compound, symmetry, case, theory, remark, result
Ba3PtAu2As3, R32, -, r2SCAN meta-GGA, -, density of states within about 0.2 eV of the Fermi level 0.188 states/eV per atom
Y₂Lu₂O, P4/mmm, -, DFT (PBEsol), -, "density of states within about 0.2 eV of the Fermi level 1.060 states/eV per atom; Drude plasma energy (mean over directions) 3.538 eV; Drude plasma energy (in the basal plane) 3.578 eV; Drude plasma energy (along c) 3.455 eV; resistivity times mean free path, ρλ (mean over directions) 13.05 10⁻¹⁶ Ω m²; resistivity times mean free path, ρλ (in the basal plane) 13.15 10⁻¹⁶ Ω m²"
Sn2TiSe4Te2, C2/m, at 4.5 GPa, HISS, -, density of states within about 0.2 eV of the Fermi level 0.253 states/eV per atom
SnSi₃, Pmma, "ε = -3% along [001], all other strain components zero", r2SCAN meta-GGA, -, "density of states within about 0.2 eV of the Fermi level 0.097 states/eV per atom; energy relative to the unstrained cell 8.866 meV/atom; uniaxial stress, positive in tension -4.099 GPa"
AuCd-type NbPt, -, -, DFT-LDA, -, density of states within about 0.2 eV of the Fermi level 0.808 states/eV per atom; mean Fermi velocity 4.277 10⁵ m/s
V₅Mo, P3̄m1, (0001) in-plane biaxial strain of +1.2%, r2SCAN meta-GGA, -, "density of states within about 0.2 eV of the Fermi level 1.355 states/eV per atom; mean in-plane stress, positive in tension 1.139 GPa"
ZrMo₃CN₃, P3m1, -, OFR2, -, density of states within about 0.2 eV of the Fermi level 0.382 states/eV per atom
Zn₂Sb, P6₃/mmc, -, DFT-LDA, -, density of states within about 0.2 eV of the Fermi level 0.342 states/eV per atom
AgYAl₄, Immm, -, LDA (VWN), -, density of states within about 0.2 eV of the Fermi level 0.411 states/eV per atom
ScSb, P63/mmc, at 2 GPa, N12, -, density of states within about 0.2 eV of the Fermi level 0.275 states/eV per atom; mean Fermi velocity 5.347 10⁵ m/s
VCo3Se4, P-43m, -, rMGGAC, -, density of states within about 0.2 eV of the Fermi level 0.710 states/eV per atom
Zr₃Ga, Pm3̄n, -, MS2, -, density of states within about 0.2 eV of the Fermi level 1.082 states/eV per atom
NiCu3Ag2, P-3m1, -, DFT-LDA, -, density of states within about 0.2 eV of the Fermi level 0.444 states/eV per atom
Sr₂Cu, Pnnm, -, MS-PBEl, -, density of states within about 0.2 eV of the Fermi level 0.681 states/eV per atom
PtIn2, I4/mcm, -, HSE06 hybrid DFT, doubtful, density of states within about 0.2 eV of the Fermi level 0.341 states/eV per atom
famatinite Cu₃SbS₄, -, "(100) plane strained biaxially by +2.4%, remaining dimensions unchanged", WC, -, density of states within about 0.2 eV of the Fermi level 0.256 states/eV per atom
SrMg₄Sc, F4̄3m, [110] axis strained uniaxially by +1.6%, r2SCAN meta-GGA, -, "density of states within about 0.2 eV of the Fermi level 0.748 states/eV per atom; energy relative to the unstrained cell 1.359 meV/atom; uniaxial stress, positive in tension 0.920 GPa"
TiMo₂Sb, P4₂/mmc, -, BEEF-vdW, -, density of states within about 0.2 eV of the Fermi level 0.560 states/eV per atom
NbAu₂, Immm, -, SCAN, -, density of states within about 0.2 eV of the Fermi level 0.475 states/eV per atom; mean Fermi velocity 4.426 10⁵ m/s
Sc₂Zr₂FeRuCo₂, I4mm, (001) in-plane biaxial strain of +1.2%, DFT (PBEsol), -, "density of states within about 0.2 eV of the Fermi level 0.415 states/eV per atom; energy relative to the unstrained cell 4.537 meV/atom; mean in-plane stress, positive in tension 3.836 GPa"
Sc₅Co₄Ni, P4/mmm, -, vdW-DF-cx, -, density of states within about 0.2 eV of the Fermi level 0.570 states/eV per atom; spin polarisation near the Fermi level 22.50 %; largest spin moment on one atom 0.376 μB
CaMgPt2Al, I-4m2, -, rev-vdW-DF2, -, density of states within about 0.2 eV of the Fermi level 0.391 states/eV per atom
IrPt₄, I4/m, "ε = +2% along [110], all other strain components zero", r2SCAN meta-GGA, -, "density of states within about 0.2 eV of the Fermi level 1.496 states/eV per atom; energy relative to the unstrained cell 7.138 meV/atom; uniaxial stress, positive in tension 7.150 GPa"
Ga₂AlPSb₂, P3m1, -, DFT (PBEsol), -, density of states within about 0.2 eV of the Fermi level 0.047 states/eV per atom; shear modulus (Hill average) 32.60 GPa; Young's modulus (Hill average) 82.50 GPa; elastic constant C11 103.8 GPa; elastic constant C12 36.28 GPa; elastic constant C13 31.27 GPa